Computed values

| formula | symmetry | case | method | remark | result |
|---|---|---|---|---|---|
| BeMg₃S₂SeTe | Cm, #8 | - | HSE | - | calculated band gap 3.44 eV |
| rhombohedral Co$_{3}$Si$_{2}$ | R$\bar{3}$m | - | HSE | - | density of states within about 0.2 eV of the Fermi level 0.144 states/eV per atom; spin polarisation near the Fermi level 68.94 %; largest spin moment on one atom 1.589 μB |
| orthorhombic MgCd$_{5}$Te$_{6}$ | C222 | - | HSE | - | calculated band gap 1.78 eV |
| tetragonal Ti$_{4}$TaMo$_{3}$Al$_{2}$ | P4mm | - | HISS | - | density of states within about 0.2 eV of the Fermi level 0.522 states/eV per atom |
| tetragonal ordered Hf$_{0.5}$Zr$_{1.5}$Pd | P4mm | at 4 GPa | r²SCAN | - | volume 19.3 Å³/atom |
| tetragonal WCuNi$_{2}$ | I$\bar{4}$m2 | - | GGA-PBEsol | - | volume 11.8 Å³/atom |
| rhombohedral GaAl$_{2}$BP$_{4}$ | R3m | +2.4% biaxial strain in the (0001) plane, other dimensions held | GGA-PBEsol | without LO-TO splitting | top optical phonon 706 cm-1 |
| trigonal Al$_{3}$BN$_{2}$As$_{2}$ | P3m1 | - | rMS-RPBEl | - | volume 14.3 Å³/atom |
| cubic W$_{3}$Ru | Pm$\bar{3}$m | - | r²SCAN | - | density of states within about 0.2 eV of the Fermi level 0.912 states/eV per atom; mean Fermi velocity 6.025 10⁵ m/s; Drude plasma energy (mean over directions) 8.079 eV; resistivity times mean free path, ρλ (mean over directions) 5.197 10⁻¹⁶ Ω m² |
| cubic Na$_{3}$SH | Pm$\bar{3}$m | - | GGA-PBEsol | doubtful | lowest optical phonon at the zone centre (negative if imaginary) 123.6 cm⁻¹ |
| tetragonal Zr$_{4}$MoAl$_{3}$ | I4/mmm | - | r²SCAN | - | resistivity from phonons at 300 K (in the basal plane) 65.95 μΩ cm; resistivity from phonons at 300 K (along c) 92.77 μΩ cm; electron-phonon coupling constant λ 0.534; electrons' mean free path at 300 K 3.100 nm |
| orthorhombic ordered Sn$_{1.5}$Si$_{1.5}$Pb | Amm2 | at 3 GPa | r²SCAN | - | lattice constant a 4.313 Å; lattice constant b 8.602 Å; lattice constant c 12.42 Å; density 6.163 g/cm³; mean distance to the nearest neighbour 2.552 Å; shortest distance from Sn to its first shell of neighbours 2.595 Å |